Computed values

compound  space group  case  method  remark  highest optical phonon frequency at Γ [cm⁻¹]  observed
Fe3O4  #227  under an applied pressure of 5 GPa  DFT (PBEsol)  without LO-TO splitting  644  Fe3O4 (inverse spinel, Fd-3m) at ambient pressure: highest zone-centre phonon = 668 cm⁻¹ (A1g Raman mode, Raman spectroscopy)
PbSi4C  #44  -2.4% [010] uniaxial strain  DFT (PBEsol)  without LO-TO splitting  640  -
Ti2FeCoAl8  I4/mmm  on the lattice of Mn2FeCoAl8  PET-OMat-S (machine-learned potential)  without LO-TO splitting  475  -
ScSnTe  P4/nmm  +1% biaxial strain in the (001) plane  DFT (r2SCAN)  without LO-TO splitting  185  -